PbI2 (Pnma) | MGGAC | hole eff. mass (directional harmonic avg.) 1.283 m_0
Na2AgF3 (P-3m1) | PBEsol0 | atomic volume 12.8 Å³ per atom
Mg5Zr3 (I4/mmm), -4.5% biaxial strain in the (001) plane | LAK | DOS within ~0.2 eV of EF 0.808 states/eV per atom
Ba3CaSn2O8 (P-3m1) | HSE06 hybrid DFT | calculated VBM–CBM gap 4.59 eV
ScHfAu4Si2 (Amm2) | r2SCAN meta-GGA | DOS within ~0.2 eV of EF 0.266 states/eV per atom | G_Hill 45.47 GPa | E_Hill 123.8 GPa | Voigt-Reuss-Hill Poisson ratio ν_VRH 0.361 | polycrystalline P-wave velocity 4.061 km/s | isotropic aggregate VS 1.891 km/s
LaPt4Ag (F-43m) | PET-OMat-S (machine-learned potential) | polycrystalline P-wave velocity 3.882 km/s | isotropic aggregate VS 1.978 km/s | Debye temperature (elastic) 247.9 K
KNa2Bi (Pmmn) | r2SCAN meta-GGA | calculated VBM–CBM gap 0.30 eV
ZnAsP (I212121) | DFT (PBEsol) | atomic volume 19.4 Å³ per atom
BaAl2ZrO6 (P21/c), at 2.5 gigapascals | PET-OMAD-S (machine-learned potential) | atomic volume 13.3 Å³ per atom
Ru4CoAl5 (P4/mmm) | MACE-MPA-0 (machine-learned potential) | atomic volume 13.2 Å³ per atom
In2AlPAs2 (P3m1), at 6 gigapascals | DFT (PBEsol) | electron effective mass 0.07 m_0
HgZn4Se2Te3 (R3m) | SOGGA (remark: doubtful: it includes the strain energy of another functional's geometry) | heat of formation -0.34 eV per atom
Sn3TeSeS4, 2D slab | DFT (PBEsol) (remark: doubtful) | hole eff. mass (directional harmonic avg.) 0.496 m_0
PbMg2Cl6 (P-31m), [1-100]–[11-20] shear strain: +1.12% | BEEF-vdW | median ħω of optical transitions 9.009 eV | ΔE vs. the undeformed cell 0.162 meV/atom | τ 0.181 GPa
Ti3CoNi2Si3 (P3m1) | r2SCAN meta-GGA | heat of formation -0.32 eV per atom
Rh3CuAl4 (P4/mmm) | HSE06 hybrid DFT (remark: without LO-TO splitting) | top zone-centre optical mode 410 cm⁻¹
Nb2TaMo6 (C2/m) | r2SCAN meta-GGA | length of lattice vector a 13.17 Å | b 4.511 Å | cell length c 5.314 Å | mass density 10.63 g/cm^3 | mean nearest-neighbour (NN) spacing 2.747 Å | β angle of the conventional unit cell 111.2 degrees
CaSnCl6 (R-3) | DFT-LDA | G_Hill 15.37 GPa | E_Hill 40.40 GPa | elastic modulus C11 56.76 GPa | elastic modulus C12 24.70 GPa | elastic modulus C13 27.25 GPa
Ag2SiTe3 (Cm) | DFT (PBEsol) | Ag-site bond length averaged over the 4 nearest neighbours 2.716 Å
Cu2GaAlSe4 (Ama2) | r2SCAN meta-GGA | atomic volume 21.8 Å³ per atom
ReFeGe (P63/mmc), cell parameters taken from MnFeGe | PBEsol+DMFT | calculated VBM–CBM gap 0.00 eV
InBi2 (P6/mmm), +1.6% strain along the [1-100] axis, no transverse cell relaxation | r2SCAN meta-GGA | DOS within ~0.2 eV of EF 0.503 states/eV per atom
Tl2S (P-3m1), on the lattice of Tl2Se | DFT-LDA (remark: doubtful: it relaxed to a cell whose proportions differ from the given one's by over 8%) | DOS within ~0.2 eV of EF 0.032 states/eV per atom | G_Hill 11.64 GPa | E_Hill 29.39 GPa | elastic modulus C11 44.42 GPa | elastic modulus C12 14.97 GPa | elastic modulus C13 15.56 GPa
CoAu6Al (P4/mmm) | EAM (force field) (remark: not the ground state) | G_Hill 32.93 GPa | E_Hill 92.22 GPa | elastic modulus C11 181.2 GPa | elastic modulus C12 141.9 GPa | elastic modulus C13 140.5 GPa | elastic modulus C33 176.5 GPa